Calculated properties

C-type Dy2O3, Ag substituting for Dy, 8a site, CN = 6 (O), d_avg = 2.28 Å by HSE06 → maximum stable charge state 2 e, minimum stable charge state -2 e
pristine Pd(111), ordered monolayer of the phosphonic acid C6H7O3P (R-PO(OH)2 → RPO3H* + ½ H2, R = phenyl), 3.81 molecules/nm², 2 per cell by BEEF-vdW on rev-vdW-DF2 geometries (remark: this kind of calculation missed its lab check; r2SCAN+rVV10's magnetism here may be an artefact; such changes were mostly too negative) → work function shift relative to the uncoated surface -1.10 eV
Cu in Fm-3m, Ni_Cu–F_Cu defect pair, 2.09 Å pair in a 108-site cell, parent sites 2.53 Å apart, 4 host atoms common to both first shells by RPBE on rescaled r2SCAN geometries (remark: the same calculation in r2SCAN missed its lab check on indium's pairs in Cu and Ag) → E_b (positive if bound) -0.128 eV
a-GaZnO (Ga:Zn = 2:1), O atom (bonded to 2 Ga and 1 Zn; 3.04 Å from the defect) at an O vacancy holding one H (charge +1; as H on metal; the missing O was bonded to 2 Ga and 1 Zn; nearest metals Ga at 1.8 Å, Zn at 2.1 Å, Ga at 2.7 Å, Ga at 3.6 Å and Ga at 3.6 Å) by r2SCAN (remark: such values missed their lab check; a learned potential made the glass) → ¹⁷O quadrupole coupling constant (C_Q) 6.61 MHz, quadrupolar asymmetry parameter η_Q 0.30
Ta2N in P-31m, Bi on N's site, the lowest of the inequivalent sites by r2SCAN → Bader charge on Bi -1.01 e, atomic magnetic moment of bismuth 0 μB, defect relaxation volume 28.2 Å³, d_min(Bi-Ta) 2.55 angstrom, d_min(Bi-N) 2.98 angstrom
ordered In0.5Al0.5P in P-4m2, Fe substituting for Al by r2SCAN → Bader charge of the Fe atom in charge state 0 0.96 e, Bader charge of the Fe atom in charge state -1 0.82 e, Bader charge of the Fe atom in charge state -2 0.59 e
a-InZnO (In:Zn = 5:1), hydroxyl's O at interstitial H (charge -1; with two electrons trapped on metals) by r2SCAN ΔSCF (remark: a learned potential made the glass; most sites may ionize in a larger cell; some sites aren't minima in HSE06; most sites include a lasting rearrangement of the glass; most sites are probably less stable than at charge +1) → O 1s ΔBE spread (1σ over 29 sites) 0.44 eV
OH-covered monoclinic HfO2(-111) (2.3 terminal OH nm⁻², 2.3 bridging OH nm⁻²), band of the symmetric Al-C stretch of CH2 bonded to Al and C (mixed with the Hf-O stretch of OH bonded to Al and Hf; one mode per cell) at the reacting site after the step O-H* + AlEt3 → O-AlEt2* + C2H6, cell area 1.3 nm² by rev-vdW-DF2 (remark: not checked against measurements; the product may have lower forms) → IR band intensity per simulation cell (electric field along the surface normal) 0.0 km/mol
atomic O adsorbed on Ru(10-15) precovered with 8.9 O per nm², 1.35 nm² cell by RPBE//rev-vdW-DF2 (remark: the same calculation in rev-vdW-DF2 missed its lab check on clean surfaces; the layer rearranges into a higher form than its reference, and a lower one may exist; the search may have missed a lower arrangement of the layer) → formation energy w.r.t. H2O(g) + H2(g) 0.99 eV
hydroxylated bixbyite In2O3(111), with 3.4 bridging OH per nm², O atom (in C9H21O3Ti; bonded to C and Ti) of the adsorbed product of the step O-H* + Ti(OiPr)4 → O-Ti(OiPr)3* + iPrOH, coverage 0.56 per nm² by HSE06 ΔSCF on r2SCAN+rVV10 geometries (remark: its lab check passed, but had no case like this; the product may have lower forms) → binding energy E_b of the oxygen 1s level with respect to the vacuum level of the surface without adsorbates (calibrated to one measured line) 536.08 eV, O 1s chemical shift referenced to the substrate's own O 1s line 2.26 eV
elementary step Ni(C2H4)Cl* + * → NiCl* + C2H4* on Al-terminated NiAl(100) by optB88-vdW//rev-vdW-DF2 (remark: this method puts whole depositions too far uphill) → reaction energy at infinite separation of the adsorbed species -0.28 eV
wurtzite GaN in P63mc, Mn on Ga's site next to Si on Ga's site, charge 0, Cs symmetry, local vibrational mode: the highest of 8, mainly a stretch of N-Si by r2SCAN → change in harmonic wavenumber when the defect's silicon-28 atom is replaced by silicon-30 -6.0 cm^-1, Δω_harm (¹⁴N → ¹⁵N at an N site 1.74 Å from the defect Si) -18.9 cm^-1
amorphous In-Ga oxide (In:Ga = 1:2), O atom (bonded to 1 In and 2 Ga at 1.85 to 2.09 Å), defect-free, quenched sample 7 by r2SCAN with semicore states (remark: such values missed their lab check; a learned potential made the glass) → ¹⁷O quadrupole coupling constant (C_Q) 6.14 MHz
V_O–H complex near the SiO2/polar GaN interface, SiO2/GaN interface #1 (Ga-polar, (0001)), 5.8 Å on the amorphous SiO2 side by TASK (remark: one site in one model; a metastable level in HSE06; the same calculation in HSE06 missed its lab check) → energy of the 0/-1 transition level relative to the valence-band edge of GaN 2.39 eV
bimolecular gas-phase exchange RuHCl(CO)3 + BH3 → RuH2(CO)3 + BH2Cl by PBE0-D3(BJ)//ωB97X-D3(BJ) (remark: not checked against measurements) → enthalpy of reaction at 298 K -12.4 kJ mol⁻¹
a-InZnO (In:Zn = 1:2), In atom (bonded to 6 O at 2.06 to 2.61 Å), pristine structure from quench run 6 by r2SCAN with semicore states (remark: such values missed their lab check, which had only other elements; a learned potential made the glass) → indium-115 quadrupolar coupling C_Q -229 MHz
substitutional Nb on the Si site 4.5 Å below the Mo/Si-terminated (110) surface of tetragonal MoSi2 by RPBE on rescaled rev-vdW-DF2 geometries (remark: the same calculation in rev-vdW-DF2 missed its lab check on pure metals) → E_sub (Nb replacing Si, solid Nb and Si as references) 2.25 eV
Si(110), with one H on each top Si atom, etch step F2(g) → F (on a further Si and its neighbour Si) + F (on the site's own Si), with the surface's Si-Si parted (the first reaction of F2 near the Si-Si chain bond of (*Si)(*SiH)SiF2; once the site has reacted with 1 HF), 1.25 nm² cell by r2SCAN+rVV10 (remark: not checked against measurements) → adsorption energy E_ads before reaction (negative = exothermic) -0.12 eV, product energy relative to the separated reactants -6.27 eV
cleavage of the Si–C bond in SiF3-C(SiH3)3 (model cluster for SiC or SiCO) by aqueous HF2⁻, 3 additional explicit water molecules, 1 M etchant, associative mechanism by ωB97M-V/SMD//B3LYP-D4 (remark: this method missed its lab check; the change with temperature is unreliable; rough, as its top isn't a saddle) → ΔG‡ at 80 °C (maximum rise in G from the reactants or any prior minimum) 88.7 kJ mol⁻¹, log₁₀(k_TST/s⁻¹) per bond (80 °C, [etchant] = 1 M) -0.3
amorphous In-Ga-Zn oxide (In:Ga:Zn = 2:3:1), Ga atom (bonded to 5 O; to 4 O without the defect; 3.69 Å from the defect) at an O vacancy with one H 2.9 Å away (charge -1; as H on metal; the missing O was bonded to 2 In and 2 Ga; the metals nearest to the vacant site are Zn at 0.9 Å, In at 2.2 Å, In at 2.4 Å, Ga at 2.6 Å and Zn at 3.4 Å) by r2SCAN (remark: not checked against measurements; a learned potential made the glass; metals trap two of the electrons, and in HSE06 such forms are almost never as stable as charge +1; without the cell's charged background, about 0.2 eV higher per unit of positive charge; with the core hole its sign may differ) → initial-state chemical shift of the Ga 1s binding energy from its mean in the defect-free film -0.07 eV, Ga 1s BE shift (initial state only, same atom, defective minus pristine) -0.20 eV
a-GaZnO (Ga:Zn = 5:1), O atom (bonded to 3 Ga; 3.14 Å from the defect) at an O vacancy (charge 0; the missing O was bonded to 1 Ga and 2 Zn; nearest metals Ga at 1.5 Å, Zn at 1.6 Å, Zn at 2.5 Å, Ga at 3.2 Å and Ga at 3.5 Å) by r2SCAN (remark: such values missed their lab check; a learned potential made the glass) → ¹⁷O quadrupole coupling constant (C_Q) 5.91 MHz, quadrupolar asymmetry parameter η_Q 0.47
β-Ga2O3 in C2/m, defect pair of Sn substituting for Ga and N substituting for O, charge +1, spin 1/2, on the Ga site with 6 O at a mean 2.00 Å and the O site with 3 Ga at a mean 1.87 Å, about Cs symmetry, nucleus: Sn with 5 O at 2.03 to 2.11 Å and 1 N at 2.05 Å, part of the defect, 2.05 Å from the atom with the most spin by HSE06 → N↑ − N↓ in the atom's Voronoi cell -0.003 electrons, s contribution to the site's PAW-sphere spin magnetisation -0.007 electrons, local p-channel spin population (PAW-sphere projection) -0.008 electrons, d-projected spin magnetization within the atom's PAW sphere 0.004 electrons, N_f↑ − N_f↓ in the atom's PAW sphere 0.005 electrons
titanium atom replacing selenium in a free-standing InSe monolayer by HSE06 (remark: the same atoms are lower as another defect; not checked against measurements) → charge-neutral formation energy with chemical potentials from hcp Ti and solid Se 3.62 eV
monoanion [La(C10H12N2O8)(H2O)3]⁻ in water solution, roughly capped square antiprismatic, singlet, ligand bound by 2 amine N and 4 carboxyl O; ligand, in any protonation state: ethylenediaminetetraacetate by B3LYP-D4/C-PCM with 12 explicit outer waters → d_av(La–O_carboxyl) 2.548 angstrom, d_av(La–N_amine) 2.851 angstrom, average La–OH₂ bond length 2.706 angstrom, number of hydrogen bonds donated to outer-sphere water molecules 6, number of hydrogen bonds donated to the solute by outer-shell water molecules 11
amorphous 10:1:1 indium-gallium-zinc oxide, In atom (bonded to 5 O and 1 H; to 6 O without the defect; 1.87 Å from the defect) at an O vacancy holding two H (charge 0; as two H on metals; the missing O was bonded to 2 In and 1 Ga; nearest metals In at 1.8 Å, In at 2.1 Å, Ga at 2.9 Å, In at 3.2 Å and In at 3.5 Å) by HSE06 on r2SCAN geometries (remark: such values missed their lab check, which had only other elements; a learned potential made the glass) → indium-115 quadrupolar coupling C_Q 191 MHz
Si dangling bond back-bonded to two Si and one O near the SiO2/Si(001) interface, 1.2 Å into the Si from interface 1, total charge +1, reaction: Si-H + H in a bond of the channel → bare Si + H2 by HISS (remark: one path at one site in one model; the same calculation in HSE06 missed its lab check) → activation energy for the reverse reaction, E_a,r 0.83 eV
SiGe (F-43m) with V replacing 3.12% of the Ge atoms (7.3×10²⁰ cm⁻³), ordered alloy, periodically repeated neutral dopants, lattice constants fixed at the undoped r2SCAN values, no SOC by r2SCAN (remark: not checked against measurements) → dopant-induced VB edge shift (host-core reference) -0.077 eV, Bloch spectral weight of the VB edge 85 %, proportion of the VBM wavefunction residing on V 12 %, VBM spin splitting (minority − majority) 0.130 eV, conduction-band shift ΔE_c relative to the undoped crystal, aligned at the host cores 0.060 eV, CBM spectral weight 79 %
loss of CH3 from adsorbed AlH(CH3)2, giving AlH(CH3)* and CH3*, on Al-terminated Al3Ti(110) already carrying 3.6 N(CH3)2 per nm², surface cell area 1.4 nm² by RPBE//rev-vdW-DF2 (remark: the layer rearranges into a higher form than its reference, and a lower one may exist; an adsorbed state may be short-lived; it may split as it lands; the saddle has no imaginary mode on a rigid slab) → forward activation barrier from the adsorbed reactant 0.09 eV
a-GaZnO (Ga:Zn = 1:5), Zn atom (neighbours O at 1.94, 1.94, 1.94 and 2.11 Å; nearest metal Zn at 2.86 Å; 7.27 Å from the defect) at an O vacancy holding one H (charge 0; as H on metal; the missing O was bonded to 1 Ga and 2 Zn; nearest metals Zn at 1.8 Å, Zn at 2.1 Å, Zn at 2.7 Å, Ga at 2.7 Å and Zn at 2.8 Å) by r2SCAN (remark: not checked against measurements; a learned potential made the glass; the isotropic part lacks core polarization; this form is never the stable one in HSE06) → isotropic ⁶⁷Zn hyperfine coupling constant 9.6 MHz, ⁶⁷Zn hyperfine tensor eigenvalue closest to zero 8.6 MHz, principal ⁶⁷Zn HFCC (middle in magnitude) 8.9 MHz, principal value of A(⁶⁷Zn) with the largest magnitude 11.3 MHz
corundum (Al2O3), As substituting for O, net magnetization 0 μB (q = +3), 1 μB (q = +2), metastable geometry for q = +2 by DD-r2SCAN (remark: it has rearranged away from the named sites; one charge is never the lowest (negative U); such values missed their lab check) → structural relaxation energy of the q = +3 state from the atomic positions of the q = +2 state 2.07 eV, Huang–Rhys factor in charge state +3, starting from the geometry of charge state +2 50, effective harmonic phonon energy of the q = +3 potential energy curve in the +3/+2 configuration coordinate diagram 36 meV, structural relaxation energy of the q = +2 state from the atomic positions of the q = +3 state 1.92 eV, Huang–Rhys factor in charge state +2, starting from the geometry of charge state +3 53, effective harmonic phonon energy of the q = +2 potential energy curve in the +3/+2 configuration coordinate diagram 31 meV
bare (0001) β-Si3N4, C atom (in C4F5; bonded to F and 2 C; one of 2 alike) of reacted octafluorocyclobutane (split into C4F5 (on N and Si) and 3 × F (on Si)), surface coverage 0.67 nm⁻² by HSE06 ΔSCF on r2SCAN+rVV10 geometries (remark: not checked against measurements; the surface is metastable, as it has a lower form; other products may be lower; less sure, as electrons probably drifted into a level that the hole pulls down) → core-level C 1s binding-energy shift (relative to C bonded to 2 F and 2 C in gaseous C4F8) -3.29 eV
formation of SiH3SiH2* and H* from Si2H6* on the Co/Si-terminated CoSi(100) slab at an initial coverage of 13.7 Si* per nm², surface cell area 1.17 nm² by harmonic transition-state theory on RPBE//rev-vdW-DF2 → common logarithm of the rate constant of the back reaction in s⁻¹ per site, at 300 °C and unit coverages -2.8, log10 of the reactive sticking probability at 300 °C -9.9